Simulation summary

Calculations on the (10-11) surface of DyAl2Si2 (P-3m1, trigonal) (12.6 Å thin film) with PBEsol (remark: not the ground state) yield a WF of 3.68 eV.
Calculations on a (11-20) slab of TiAuAl (roughly 9 Å in thickness, outermost Al sites occupied by Cd) with HSE06 yield a WF of 4.75 eV.
With r2SCAN+SOC, we obtain for the (110) surface of TiSnS3Se (Imm2) (5.0 Å film) a WF of 5.11 eV.
Calculations on the (11-20) surface of AgZnGa (P3m1, trigonal) (4.4 Å thin film) with HSE06 yield a WF of 4.28 eV.
Calculations on the (100) surface of ZrRuPdGa (I-4m2) (8.4 Å film) with HSEsol yield a WF of 3.98 eV.
Calculations on the (100) surface of La3Pd2Si2N3 (I4/mmm, tetragonal) (3.9 Å thin film) with r2SCAN yield a WF of 2.65 eV.
With PBEsol, we obtain for the (10-10) surface of RuRh2Ga3 (P-3m1, trigonal) (11.0 Å thin film) a WF of 4.58 eV.
With r2SCAN, we obtain for the (11-20) surface of MnFePdNi (P3m1, trigonal) (5.1 Å thin film) (remark: doubtful) a WF of 4.11 eV.
Calculations on the (010) surface of TaRh6Pt5 (Cmmm, orthorhombic) (5.8 Å thin film) with LDA yield a WF of 5.28 eV.
Calculations on a sheet of AgSb2Te4 (R-3m) (2 layers) with HSE06+D3(BJ) yield a WF of 4.99 eV.
With vdW-DF3-opt1, we obtain for the (110) surface of Y2TeSe (P4mm, tetragonal) (8.7 Å thin film) a WF of 3.05 eV.
Calculations on a freestanding sheet of MgZnBi (C2/m, monoclinic) (3 ML) with vdW-DF3-opt2 yield a WF of 4.27 eV.
Calculations on the (110) surface of CsKAgSb (Ama2, orthorhombic) (7.7 Å thin film) with PBEsol yield a WF of 2.55 eV.
With r2SCAN+D3(BJ), we obtain for a sheet of ZrTe2 (R-3m) (4 layers) (remark: doubtful) a WF of 4.97 eV.
Calculations on the (10-10) surface of Ca3PdGa3Ge2 (P-62m) (6.0 Å film) with r2SCAN+SOC yield a WF of 3.38 eV.
Calculations on the (110) surface of WRh (P4/mmm, tetragonal) (11.6 Å thin film) with r2SCAN+rVV10 yield a WF of 4.65 eV.
Calculations on the (101) surface of Zr5Fe4Rh (P4/mmm, tetragonal) (6.2 Å thin film) with PBEsol yield a WF of 3.88 eV.
Calculations on the (11-20) surface of Ti (titanium) (R-3m, rhombohedral) (5.8 Å thin film) with HSE06 yield a WF of 3.31 eV. Measurements on Ti (P63/mmc) find a work function of 4.33 eV (clean surface in vacuum).
Calculations on a freestanding sheet of Ge2Si3C5 (Imm2, orthorhombic) (thickness 1 layer) with rVV10 (remark: doubtful) yield a WF of 4.34 eV.
With r2SCAN, we obtain for the (10-10) surface of Y3RuGa3Ge2 (P-62m, hexagonal) (17.9 Å thin film) a WF of 3.12 eV.
Calculations on the (010) surface of BaMg5Pt2 (Immm) (12.2 Å film) with LDA yield a WF of 3.30 eV.
Calculations on the (001) surface of Ag5In4 (P-1) (8.8 Å film) with LDA yield a WF of 4.41 eV.
With HSEsol, we obtain for a (100) film of Au6AgIn2 (about 9 Å thick, with Cd for the outermost In) a WF of 4.45 eV.
With PBEsol, we obtain for the (101) surface of CoNi4Cu (P4/mmm, tetragonal) (4.8 Å thin film) a WF of 4.74 eV.
With rVV10, we obtain for a freestanding sheet of HfVS2TeSe a WF of 5.44 eV.
With HSE06, we obtain for the (100) surface of ScAu3 (Pmmn) (9.6 Å film) a WF of 4.45 eV.
Calculations on the (101) surface of Sc3Ru2Al (P4/mmm) (6.1 Å film) with PBEsol yield a WF of 3.67 eV.
Calculations on the (101) surface of NdCo2As2 (I4/mmm) (7.4 Å film) with PBEsol yield a WF of 4.44 eV.
With PBEsol, we obtain for a (11-20) film of TiVC2 (about 7 Å thick (on the ordered crystal's own axes), with W for the outermost V) a WF of 4.18 eV.
Calculations on the (11-20) surface of CoNi3Cu2 (P3m1) (7.4 Å film) with PBEsol yield a WF of 4.50 eV.
With MGGAC, we obtain for a freestanding sheet of PtV2S6 (C2/m, monoclinic) (2 ML) a WF of 5.88 eV.
Calculations on the (110) surface of TiMnIrGe (F-43m, cubic) (4.2 Å thin film) with PBEsol (remark: doubtful) yield a WF of 4.35 eV.